First-principles data

With r2SCAN+D3(BJ), we obtain for HfZr₂Se₃Te₂S [No. 8] an average distance between Te and its 3 nearest neighbours of 2.893 angstrom and an average distance between S and its 3 nearest neighbours of 2.558 angstrom.

Calculations on V₃Te₂Se₄ [No. 8] with r2SCAN+D3(BJ) yield an average distance between Te and its 3 nearest neighbours of 2.693 angstrom and an average distance between Se and its 3 nearest neighbours of 2.474 angstrom.